Computed values

HSE06 gives a Si dangling bond (backed by three Si, a centre of the Pb family) with P in place of the Si near the interface of SiO2 on Si0.75Ge0.25(110) strained to Si (0.8 Å into the Si0.75Ge0.25 from interface 2) (remark: one site in one model; shallow levels aren't counted) a stable charge from the valence band maximum to the conduction band minimum of Si0.75Ge0.25 of 0.00 e.